Computed values

crystal & symmetry & system & method & result \\
\hline
molybdenum oxide (Mo$_{4}$O$_{11}$) & Cc & - & r2SCAN+U & effective electron mass at 2° to the a direction 1.1 m0; b-axis electron effective mass 1.7 m0; electron effective mass along a direction 2° from the reciprocal axis c* 12 m0 \\
Ir2Cu3 & R-3m & 193Ir Mössbauer spectrum & r2SCAN & isomer shift at Ir nuclei with respect to a metallic Ir absorber 0.49 mm/s \\